Ba₂AuN₂ [P1̄, #2], neutral barium monovacancy, 30 atoms/cell
functional: rev-vdW-DF2
density of states within about 0.4 eV of the Fermi level: 0.576 states/eV per atom

Zr₂AgIn [P4/mmm, #123], palladium incorporated on the silver sublattice, 1 of 8 replaced
functional: HSE06 hybrid DFT
density of states within about 0.4 eV of the Fermi level: 0.635 states/eV per atom

Li₂IrSi₃ [P6₃/mmc, #194], neutral silicon-on-lithium antisite defect, 36 atoms/cell
functional: r2SCAN+rVV10
density of states within about 0.4 eV of the Fermi level: 0.180 states/eV per atom

AgSn₅Sb₄ [Fmmm, #69], aluminum incorporated on the tin sublattice (next to 1 Ag and 5 Sb), 1 of 15 replaced
functional: DFT-LDA
density of states within about 0.4 eV of the Fermi level: 0.486 states/eV per atom

PbO₂ [Pnma, #62], platinum incorporated on the lead sublattice, 1 of 8 replaced
functional: r2SCAN+SOC
remark: doubtful: the average over energy may be far from the value at the Fermi level itself, and can even change the other way
density of states within about 0.4 eV of the Fermi level: 0.154 states/eV per atom

WRh₃ [P6₃/mmc, #194], cadmium incorporated on the rhodium sublattice, 1 of 18 replaced
functional: TM
density of states within about 0.4 eV of the Fermi level: 0.700 states/eV per atom

La₂PtNi₃As₄ [C222, #21], cobalt incorporated on the nickel sublattice (5-fold site), 1 of 9 replaced
functional: r2SCAN meta-GGA
density of states within about 0.4 eV of the Fermi level: 0.486 states/eV per atom

Ru₂B₃ [P6₃/mmc, #194], chlorine incorporated on the boron sublattice (6-fold site), 1 of 24 replaced
functional: LDA (VWN)
density of states within about 0.4 eV of the Fermi level: 0.369 states/eV per atom